Calculated properties

Crystal, Space group, Theory, Mean free path of electrons at 300 K in r2SCAN [nm]
WRh3, P63/mmc, "phonons alone in r2SCAN, at 300 K", 6.6
WAl5, P6322, "phonons alone in r2SCAN, at 300 K", 23.6
Lu2PS, P4/mmm, "phonons alone in r2SCAN, at 300 K", 10.8
TiGa3, I4/mmm, "phonons alone in r2SCAN, at 300 K", 14.8